{"compound": "tetragonal Al₂AsSb", "space_group": "P-4m2", "system": "interstitial Ti atom (Tiᵢ), an ordered alloy", "method": "DD-RSH-CAM", "remark": "a lower state may be missing; a further charge may be stable; this method missed its lab check", "highest stable defect charge state [e]": 2, "lowest thermodynamically stable charge state [e]": 0.00}
{"compound": "reaction Ru(CH2CHCHCH2)(PhEt)* → Ru(CH2CHCHCH2)* + PhEt* on Ru(0001) precovered with 7.5 O per nm²", "system": "1.59 nm² cell, PhEt: ethylbenzene", "method": "optB88-vdW//rev-vdW-DF2", "remark": "the same calculation in rev-vdW-DF2 missed its lab check on clean surfaces' barriers; an adsorbate's ring lies on the surface, and has nearly left its metal; an adsorbed state may be short-lived; the saddle is mainly another motion than the bond's breaking", "activation barrier relative to the adsorbed reactant [eV]": 0.07}
{"compound": "transition state of the gas-phase abstraction reaction between Nb(CH₃)₃Cl₂ and CH₃ to give Nb(CH₃)₃Cl and CH₃Cl", "system": "doublet path", "method": "ωB97X-D3(BJ)", "length of the Nb-Cl bond being cleaved [Å]": 2.35, "MBO of the breaking Nb–Cl bond": 0.96, "interatomic distance R(C-Cl) of the incipient bond [Å]": 2.21, "Mayer bond order of the developing carbon–chlorine bond": 0.41}
{"compound": "alpha-quartz O₂Si", "space_group": "P3₂21", "system": "oxygen divacancy (v_{O}–v_{O}), net spin 1 μB at charge +3 and 0 μB at charge +2, in a metastable form at charge +2", "method": "r2SCAN", "remark": "one charge is never the lowest (negative U); an unsure charge correction; one vibration describes it poorly; such values missed their lab check", "Huang–Rhys factor on the q = +3 potential energy surface, starting from the q = +2 structure": 29, "effective vibrational quantum ħΩ at charge +3 along the generalized coordinate Q between charge states +3 and +2 [meV]": 56, "Huang–Rhys factor on the q = +2 potential energy surface, starting from the q = +3 structure": 78, "effective vibrational quantum ħΩ at charge +2 along the generalized coordinate Q between charge states +3 and +2 [meV]": 31, "emission FWHM at 0 K for electron capture in charge state +3 [eV]": 0.51}